DFT results

## hexagonal Pt2Si, under +6.75% shear between [1-100] and [0001]
hybrid DFT (HSE06) results
calculated energy gap: 0.00 eV

## ordered PbS0.2Te0.8 (R-3m, no. 166), under biaxial strain of +1.5% in the (11-20) plane
PET-OMat-S (machine-learned potential) results
average volume per atom: 34.2 Å3/atom

## Sr2Ca2Sn3GeN4 (Pm)
DFT (LDA) results
D(E) averaged from about 0.4 eV below to about 0.4 eV above EF: 0.200 states/eV per atom

## ZrTiSSe3 (Pm, no. 6), [001] axis strained uniaxially by +1.5%
r2SCAN+rVV10 results
remark: doubtful: the gap is so narrow that the bands may be crossed or inverted
calculated smallest direct gap: 0.319 eV

## Pb2ZnS3 (Amm2, no. 38)
DFT-PBEsol results
calculated smallest direct gap: 0.792 eV

## Ti3Te4 (C2/m, no. 12), under 1.5 GPa pressure
DFT-PBEsol results
average volume per atom: 22.5 Å3/atom

## C14H12N2O4 (P-1), +1.6% biaxial strain in the (001) plane, other dimensions held
DD-RSH-CAM results
calculated smallest direct gap: 5.884 eV

## VIrGe (P-42m, no. 111)
DFT (r2SCAN) results
bulk modulus B: 195 GPa